Within DFT (LDA), FeAu2Ga (Fm-3m, #225) (remark: not the ground state) is found to have an element-resolved orbital moment for the most magnetic element of 0.088 μB.
Within BEEF-vdW, MoIr5 (Cmmm, #65) is found to have a heat of formation of -0.2 eV/atom.
Within DFT (r2SCAN), NiAg4Al5 (P3m1, #156) (biaxial ε∥ = -3%, (0001) plane) is found to have a density of electronic states g(E) within roughly 0.2 eV on either side of the Fermi level of 0.347 states/eV per atom, an energy relative to the unstrained structure of 17.42 meV atom⁻¹ and a mean in-plane normal stress in the tension-positive convention of -6.313 GPa.
Mg3HgZn4Se8 (P3m1, #156) (biaxial ε∥ = -1%, (0001) plane) was studied in DFT (r2SCAN), where its energy relative to the unstrained structure equals 1.668 meV atom⁻¹ and its mean in-plane normal stress in the tension-positive convention equals -1.048 GPa.
Ag2HfS2Se (C2/m, #12) (under uniaxial strain of +1% in the [010] direction) was studied in DFT (r2SCAN) (remark: doubtful), where its electron effective mass m* equals 2.47 m₀.
K2PbCl4 (C2/m) (+1.6% biaxial strain in the (001) plane) was studied in hybrid DFT (HSE06), where its longest Cl–X distance (X = first-shell neighbor) equals 3.307 angstrom and its lattice strain perpendicular to the (001) planes equals -1.195 %.
La3Ni2N6 (I4/mmm, #139) was studied in PET-OMat-S (machine-learned potential), where its polycrystalline shear modulus in the Voigt-Reuss-Hill approximation equals 54.51 GPa, its E_VRH equals 146.2 GPa, its stiffness matrix element C11 equals 222.0 GPa, its stiffness matrix element C12 equals 142.9 GPa, its stiffness matrix element C13 equals 95.78 GPa and its stiffness matrix element C33 equals 265.9 GPa.
Within DFT (r2SCAN), GaBPAs (R3m, #160) is found to have a lattice parameter along the a axis of 3.604 angstrom, a unit-cell parameter c of 18.10 angstrom, a ρ_calc of 4.563 g/cm³ and an average nearest-neighbor distance of 2.157 angstrom.
SnBi2ZrO6 (R3, #146) (shear strain of +1.5% between the [0001] and [1-100] directions) was studied in DFT (r2SCAN), where its energy relative to the unstrained structure equals 0.104 meV atom⁻¹ and its shear stress σs equals 0.146 GPa.
Within DFT (PBEsol), Ti3ZrBi2P2 (P3m1, #156) (in the Hf3ZrBi2P2 lattice) is found to have a density of electronic states g(E) within roughly 0.2 eV on either side of the Fermi level of 0.459 states/eV per atom, a polycrystalline shear modulus in the Voigt-Reuss-Hill approximation of 49.36 GPa, an E_VRH of 120.5 GPa, a stiffness matrix element C11 of 125.8 GPa, a stiffness matrix element C12 of 45.61 GPa and a stiffness matrix element C13 of 46.07 GPa.
C4H7BrINS2 (Cc, #9) was studied in hybrid DFT (HSE06) (remark: doubtful), where its hole conductivity effective mass (directional harmonic mean) equals 6.601 m₀.
W4S3Se5 (Pm, #6) (biaxial ε∥ = +0.8%, (001) plane) was studied in GFN1-xTB (tight binding) (remark: doubtful: it relaxed to a cell whose proportions differ from the given one's by over 8%), where its electron effective mass m* equals 0.74 m₀.